Simulation summary

formula, symmetry, case, theory, remark, result, observed
Pt-Au compound Pt5Au, "P4/mmm, No. 123", -2.4% biaxial strain in the (001) plane, EAM (force field), -, strain energy per atom 7.453 meV per atom; average in-plane stress (σ_xx + σ_yy)/2 (tensile > 0) -3.393 GPa, -
Sr3PBr3, Pm-3m, -, r²SCAN, -, crystal density 3.720 g/cm3; nearest-neighbor distance averaged over all atoms 3.099 Å; unit-cell parameter a 6.199 Å; average of the 6 shortest interatomic distances from the Sr site 3.099 Å, -
AgRbPo, "P4/nmm, No. 129", -, PET-MAD-S 1.6 (machine-learned potential), without LO-TO splitting, highest phonon wavenumber at q = 0 (without LO–TO splitting) 96 cm^-1, -
GaK2O2F, "P-3m1, No. 164", -, PET-OMat-S (machine-learned potential), -, lowest zone-center optical phonon frequency (negative if imaginary) 84.82 cm^-1, -
A15 AuV3, -, -, AM05, -, computed band gap 0.0 eV, "band gap 0 eV (A15, a metal, no gap)"
SrB2C2, I4/mcm, on the lattice of CaB2C2, PBEsol, -, computed band gap 0.0 eV, -
yttrium scandium carbide YScC, "P2/m, No. 10", +1.6% uniaxial strain along [010], HSE06, -, density of states N(E) averaged over approximately E_F ± 0.2 eV 0.437 states/eV per atom; strain energy per atom 2.550 meV per atom; uniaxial stress (tension positive) 2.623 GPa, -
Sn2Pb2SeTe3, "R-3m, No. 166", -, HSE06, doubtful, effective mass of electrons 0.13 m_0, -
orthorhombic SiS2, "Ibam, No. 72", -, AFQMC, -, E_coh 4.362 eV per atom, cohesive energy 4.21 eV per atom (heats of formation)
Ca4Bi2O, I4/mmm, +1.5% shear strain between [100] and [001], r²SCAN, -, nearest-neighbor distance averaged over all atoms 2.711 Å; shortest Bi–neighbor distance in the first coordination shell 3.243 Å; distance from bismuth to the furthest atom in its first coordination sphere 3.373 Å, -
Sr2ZnCdO2Te2, Cm, -, LDA, -, computed lowest direct bandgap 1.321 eV, -
Al3Ga5TeSe7, "P3m1, No. 156", -0.75% biaxial strain in the (0001) plane, r²SCAN+D3(BJ), -, volume per atom 25 Å³/atom, -